DFT results

Within SevenNet-l3i5+D3(BJ) (machine-learned potential), a neutral missing O atom (v_O) (next to 1 Ti) in ordered Hf0.5Zr0.25Ti0.25O2 [No. 6] (24-atom cell, from the pure elements) is found to have a formation enthalpy of 6.00 eV. α-GeTe (11-20) (4.2 Å film) was studied in PBE0@PBE, where its VBM depth below vacuum equals 4.95 eV.